Computed values

- phosphorus(V) chloride (space group P4/nmm, tetragonal): r2SCAN+rVV10 volume per atom 26.7 Å³/atom